r2SCAN gives Mg2HfPd3 (Cmmm) a volume of 16.8 Å³ per atom.

r2SCAN predicts that SrPdAuGa2 (I-4m2) has a volume of 20.8 Å³ per atom.

r2SCAN gives B3 Ni1 Ta1 (Cmcm, #63) a volume of 8.8 Å³ per atom.

r2SCAN gives Am1 O8 P2 Rb3 (P3̄m1, #164) a volume of 16.9 Å³ per atom.

r2SCAN+U predicts that Cr5 O24 P6 Zn2 (P1̄, #2) has a volume of 10.9 Å³ per atom.

r2SCAN gives Al1 Sb1 Sn2 V12 (Pmmm, #47) a volume of 14.8 Å³ per atom.

r2SCAN+rVV10 gives C18H16N2S2 (P-1) a volume of 9.4 Å³ per atom.

r2SCAN+U predicts that Ca1 O12 Pu3 Tl4 (Im3̄m, #229) has a volume of 15.9 Å³ per atom.

r2SCAN gives Ca1 Cu4 Zn4 (I4/m, #87) a volume of 16.2 Å³ per atom.

r2SCAN gives Rh1 Sr1 Zn1 (Pnma, #62) a volume of 21.1 Å³ per atom.

r2SCAN+rVV10 predicts that Rh1 Sr8 Zn2 (C2/m, #12) has a volume of 43.2 Å³ per atom.

r2SCAN+rVV10 gives Ba2HOBr (P3m1) a volume of 25.9 Å³ per atom.

r2SCAN+U gives Mn1 Nb1 O6 V1 (Cm, #8) a volume of 12.0 Å³ per atom.

r2SCAN gives La2 Mg1 Pd3 Si4 (P4̄m2, #115) a volume of 19.0 Å³ per atom.

r2SCAN+rVV10 gives Cs₂Zn₅(HPO₄)₆·4H₂O (P1̄, #2) a volume of 11.9 Å³ per atom.

r2SCAN gives Ce5 Si3 (P6₃/mcm, #193) a volume of 27.4 Å³ per atom.

r2SCAN predicts that Ba1 Cs2 Np1 O6 (Fm3̄m, #225) has a volume of 19.8 Å³ per atom.

r2SCAN gives Cu1 Mg3 Rh1 Y3 Zn1 (P6̄, #174) a volume of 21.6 Å³ per atom.

r2SCAN predicts that Ge4 Pt3 Sc1 Sr2 (P4̄m2, #115) has a volume of 20.5 Å³ per atom.

r2SCAN gives Mg14MnGa (Amm2) a volume of 21.4 Å³ per atom.

r2SCAN+rVV10 predicts that Cs1 I4 (P2₁/c, #14) has a volume of 45.6 Å³ per atom.

r2SCAN gives Sr3CaNb2O9 (P21/c) a volume of 13.8 Å³ per atom.

r2SCAN gives Ga10 La2 Pd1 (I4/mmm, #139) a volume of 19.5 Å³ per atom.

r2SCAN+rVV10 gives La2 Mg1 Te5 Zn1 (Cmc2₁, #36) a volume of 29.9 Å³ per atom.

r2SCAN predicts that Al1 La1 Y4 (P4/mmm, #123) has a volume of 31.1 Å³ per atom.

r2SCAN gives H1 I1 Na2 (P4/nmm, #129) a volume of 23.5 Å³ per atom.

r2SCAN predicts that Pt1 Tc3 (P6₃/mmc, #194) has a volume of 14.4 Å³ per atom.

r2SCAN gives Co3 Cu1 (R3̄m, #166) a volume of 10.9 Å³ per atom.

r2SCAN gives ScCo6Ga6 (Immm) a volume of 13.4 Å³ per atom.

r2SCAN gives La2MnPt3As4 (P-4m2) a volume of 19.9 Å³ per atom.

r2SCAN+U gives NiP2O7 (P-1) a volume of 12.9 Å³ per atom.

r2SCAN+rVV10 gives Eu1 La1 Te2 (R3̄m, #166) a volume of 33.8 Å³ per atom.